DFT results

1. potassium silver plutonium selenide (KAgPuSe3) (Cmcm, No. 63): HSE06 calculated band gap E_g 0.95 eV
2. MgIrZn (Imma): r2SCAN Fermi-level DOS including spin-orbit effects 0.55 per eV per atom, cohesive energy E_c including the spin-orbit interaction 3.57 eV per atom
3. Tl3BrCl2 (Immm, No. 71): r2SCAN+rVV10 pressure derivative of the band gap -168 meV/GPa, calculated band gap volume deformation potential 3.98 eV, calculated logarithmic volume derivative of the minimum direct bandgap 3.96 eV, K 23.7 GPa
4. NbIrAl2 (P4/mmm): r2SCAN ε″ (interband, 0.5 eV) 22, ε″ (interband, 0.75 eV) 31, ε″ (interband, 1 eV) 31, ε″ (interband, 1.25 eV) 26, ε″ (interband, 1.5 eV) 23, ε″ (interband, 2 eV) 21
5. cesium tin vanadium fluoride (CsSn2VF8) (P-1, No. 2): r2SCAN+U magnitude of m_s(V) with SOC 1.54 Bohr magnetons, total spin moment M_spin with spin–orbit coupling (SOC) 2.00 μB per formula unit
6. NbRhCu intermetallic (I4mm, No. 107): r2SCAN occupation n_4d per Nb atom 4.2, barycentre of the filled part of the Nb 4d band referenced to the Fermi energy -2.97 eV, occupation n_4d per Rh atom 8.3, barycentre of the filled part of the Rh 4d band referenced to the Fermi energy -3.12 eV, occupation n_3d per Cu atom 9.6, barycentre of the filled part of the Cu 3d band referenced to the Fermi energy -3.46 eV
7. cesium osmium niobium oxide (CsOsNbO6) (Imma, No. 74): r2SCAN ⟨μ_spin(Os)⟩ including induced moments 1.98 Bohr magnetons
8. Ba2NiPd intermetallic (R3m, No. 160): r2SCAN+rVV10 calculated band gap E_g 0.00 eV